HSE run on AcInN2 (space group P63/mmc) finished: calculated bandgap energy = 0.92 eV
r²SCAN run on Tl3Cu2Se3 (space group P3m1) finished: atomic volume = 25.5 A^3/atom
r²SCAN run on Mg2AsI (space group P63mc) finished: magnetic moment = 0.00 μB per atom
r²SCAN run on BaEuSiO4 (space group Pnma) finished: calculated density = 6.16 g/cm3, formation energy ΔEcp relative to the most competing phases = -8 meV atom⁻¹, cohesive energy of the solid = 6.15 eV per atom
r²SCAN+rVV10 run on NaAsS2 (space group P21/c) finished: calculated density = 3.07 g/cm3, formation energy ΔEcp relative to the most competing phases = 22 meV atom⁻¹, cohesive energy of the solid = 3.28 eV per atom; vs measured: density 2.86 g/cm³ (monoclinic, directly measured density)
r²SCAN run on ZrNi2Si2 (space group I4/mmm) finished: minimum over directions of the r2SCAN phonon-limited resistivity ρ at 300 K = 8.62 μΩ·cm, resistivity anisotropy ρ_max/ρ_min (r2SCAN) = 1.85, electrical resistivity due to phonon scattering at 77 K, calculated with Ziman's formula and the r2SCAN functional = 1.59 μΩ·cm, phonon-limited (1/ρ)(dρ/dT) at T = 300 K from r2SCAN = 0.382 % per K, electron transport lifetime τtr at 300 K (Drude model, r2SCAN) = 13.8 fs, ħω_p (r²SCAN) = 5.35 eV
r²SCAN run on LiZrPd2 (space group P4/mmm) finished: calculated density = 7.94 g/cm3, formation energy ΔEcp relative to the most competing phases = 15 meV atom⁻¹, cohesive energy of the solid = 4.46 eV per atom, DOS(EF) = 0.47 per eV per atom
time-dependent LDA run on KLiS (space group P4/nmm) finished: main peak position of the TDDFT energy-loss function = 15.8 eV
phonons alone in r²SCAN, at 300 K run on RbNi2P2 (space group I4/mmm) finished: electron mean free path λ at 300 K (r2SCAN) = 5.5 nm
r²SCAN run on K3Pd6B2 (space group R-3m) finished: atomic volume = 20.2 A^3/atom
r²SCAN+rVV10 run on Th2ReTcAl2 (space group C2/m) finished: magnetic moment = 0.00 μB per atom
a calculation of effective masses (r²SCAN on HSE06's structure, without spin-orbit coupling) run on MgZnSn2O6 (space group R3) finished: hole effective mass in the lightest direction = 3.09 m₀, hole effective mass in the heaviest direction = 3.26 m₀, vertical energy spacing from the valence band edge to the next band below = 0.22 eV, minimum CB to CB+1 separation ΔE_min around the CBM = 4.13 eV, minimum energy spacing between the highest and second-highest valence bands near the band edge = 0.06 eV, magnitude of the exchange splitting of the conduction band edge = 0.00 eV